## CdZnTe2 [P3m1], (11-20) surface, 4.4 Å film
DFT (r2SCAN) results
conduction band minimum below the vacuum level: 3.0 eV

## Rb$_2$CaH$_4$, slab cut parallel to the (001) plane, thickness of about 15 Å, with substitution of the outermost H by Br
DFT (r2SCAN) results
conduction band minimum below the vacuum level: 2.1 eV

## ordered Cd$_{0.5}$Zn$_{0.5}$S [P3m1], (11$\bar{2}$0) surface plane, 8.0 Å thick
DFT (PBE) results
conduction band minimum below the vacuum level: 4.0 eV

## ordered Si$_{0.5}$Ge$_{0.25}$Sn$_{0.25}$ [P3m1], (11$\bar{2}$0) surface plane, 4.1 Å thick hydrogen-passivated film
DFT (PBE) results
conduction band minimum below the vacuum level: 2.7 eV